Calculated properties

According to PBE, the (11-20) surface plane of Ni-Al compound NiAl7 [P-6m2] (5.7 Å film) (remark: doubtful) has a density of states within about 0.2 eV of the Fermi energy of 0.446 states/eV per atom.
At the PBEsol level, the (11-20) surface plane of cobalt nickel silicide CoNiSi4 [R-3m] (3.8 Å film) shows a density of states within about 0.2 eV of the Fermi energy of 0.502 states/eV per atom.
At the r²SCAN level, the (100) surface plane of platinum tin silicide Pt2SnSi [Pmn2_1] (3.6 Å film) (remark: doubtful) shows a density of states within about 0.2 eV of the Fermi energy of 0.569 states/eV per atom.
According to PBEsol, the titanium tantalum silicide TiTaSi2 [P-6m2] has a density of states within about 0.2 eV of the Fermi energy of 0.417 states/eV per atom and an average v_F of 6.620 10⁵ m/s.
At the PBEsol level, a (0001)-oriented hexagonal close-packed metallic lead surface (17.9 Å film) shows a density of states within about 0.2 eV of the Fermi energy of 0.502 states/eV per atom.
At the PBEsol level, the Pb-Bi compound PbBi [P4/mmm] shows a density of states within about 0.2 eV of the Fermi energy of 0.518 states/eV per atom and an average v_F of 11.47 10⁵ m/s.
At the MS2 level, a (10-10)-oriented disilver fluoride surface [P-3m1] (12.5 Å film) shows a density of states within about 0.2 eV of the Fermi energy of 0.106 states/eV per atom.
According to RPBE, Ni3In [Pm-3m] has a density of states within about 0.2 eV of the Fermi energy of 0.992 states/eV per atom, an average v_F of 2.312 10⁵ m/s, a DOS spin polarization near E_F of -57.75 % and a maximum spin magnetic moment on a single atom of 0.256 Bohr magnetons.
According to PBEsol, the (11-20) surface of Zr2InC MAX phase [P63/mmc] (5.0 Å film) has a density of states within about 0.2 eV of the Fermi energy of 0.777 states/eV per atom.
According to revPBE, the (11-20) surface of Hf4CN3 [R-3m] (8.0 Å film) has a density of states within about 0.2 eV of the Fermi energy of 0.456 states/eV per atom.
According to PBE, the Pt-Zn-Sn compound PtZnSn2 [P-3m1] has a density of states within about 0.2 eV of the Fermi energy of 0.408 states/eV per atom, an average v_F of 8.589 10⁵ m/s, a G_Hill of 21.09 GPa, an E_Hill of 57.62 GPa, an elastic stiffness constant C11 of 92.27 GPa and an elastic stiffness constant C12 of 68.18 GPa.
According to PBEsol, a (10-10)-oriented film of titanium (about 13 Å thick, with Ta for the outermost Ti) has a density of states within about 0.2 eV of the Fermi energy of 1.435 states/eV per atom.
At the PBE level, a (100)-oriented film of vanadium dioxide (about 9 Å thick) shows a density of states within about 0.2 eV of the Fermi energy of 0.401 states/eV per atom, a DOS spin polarization near E_F of 98.47 % and a maximum spin magnetic moment on a single atom of 1.345 Bohr magnetons.
At the r²SCAN level, a (001)-oriented film of nickel germanide (about 9 Å thick, with Al for the outermost Ge) (remark: doubtful) shows a density of states within about 0.2 eV of the Fermi energy of 0.384 states/eV per atom.
According to LDA, the (110) surface of Mo [Im-3m] (11.2 Å film) has a density of states within about 0.2 eV of the Fermi energy of 0.829 states/eV per atom.
At the PBE+D3(BJ) level, a sheet of Mo3ReS8 [Pm] (2 layers) shows a density of states within about 0.2 eV of the Fermi energy of 0.447 states/eV per atom.
According to PBEsol, a two-dimensional crystal of 1T-titanium diselenide [P-3m1] (2 layers) has a density of states within about 0.2 eV of the Fermi energy of 0.295 states/eV per atom.
According to PBE, the scandium niobium indium carbide ScNbInC [P6_3mc] has a density of states within about 0.2 eV of the Fermi energy of 0.348 states/eV per atom, a G_Hill of 86.09 GPa, an E_Hill of 208.2 GPa, an elastic stiffness constant C11 of 254.6 GPa, an elastic stiffness constant C12 of 65.05 GPa and an elastic stiffness constant C13 of 53.31 GPa.
According to PBE, NiAg3 [P4/mmm] (remark: doubtful) has a density of states within about 0.2 eV of the Fermi energy of 0.559 states/eV per atom.
At the r²SCAN level, a (111)-oriented CaF2-type cobalt disilicide surface (18.4 Å film) shows a density of states within about 0.2 eV of the Fermi energy of 0.457 states/eV per atom.
At the PBEsol level, the (111) surface of Pt [Fm-3m] (11.5 Å film) shows a density of states within about 0.2 eV of the Fermi energy of 2.082 states/eV per atom.
At the PBEsol level, Pd2GeSi [Pmn2_1] shows a density of states within about 0.2 eV of the Fermi energy of 0.245 states/eV per atom.
At the WC level, the (010) surface plane of hafnium zirconium silicide HfZrSi2 [P2_1/m] (7.6 Å film) shows a density of states within about 0.2 eV of the Fermi energy of 0.474 states/eV per atom.
According to WC, a (001)-oriented film of V-W compound VW2 (about 13 Å thick ({110} on the underlying cubic axes), with Mo for the outermost W) has a density of states within about 0.2 eV of the Fermi energy of 0.705 states/eV per atom.
According to r²SCAN, a (100)-oriented Ni2GeSi surface [P2_1] (13.7 Å film) has a density of states within about 0.2 eV of the Fermi energy of 0.365 states/eV per atom.
According to PW91, a (001)-oriented ZrSi2-type hafnium disilicide surface (3.7 Å film) has a density of states within about 0.2 eV of the Fermi energy of 0.614 states/eV per atom.
At the r²SCAN level, the (11-20) surface of AlTaCSi [R3m] (6.1 Å film) shows a density of states within about 0.2 eV of the Fermi energy of 0.398 states/eV per atom.
According to PBE, the (100) surface of HfTiN2 [P4/nmm] (6.3 Å film) has a density of states within about 0.2 eV of the Fermi energy of 0.554 states/eV per atom.
According to PBEsol, the (110) surface plane of Ru-Ir-Ga-Al compound RuIrGaAl [P4mm] (6.3 Å film) has a density of states within about 0.2 eV of the Fermi energy of 0.934 states/eV per atom.
According to rev-vdW-DF2, the (100) surface plane of In-Al compound In6Al [C2/m] (17.5 Å film) has a density of states within about 0.2 eV of the Fermi energy of 0.490 states/eV per atom.
According to r²SCAN, a (110)-oriented NaCl-type thorium monosulfide surface (6.0 Å film) (remark: doubtful) has a density of states within about 0.2 eV of the Fermi energy of 1.023 states/eV per atom.
At the PBE level, the (110) surface plane of Ta-Nb compound TaNb3 [Fm-3m] (4.7 Å film) shows a density of states within about 0.2 eV of the Fermi energy of 1.422 states/eV per atom.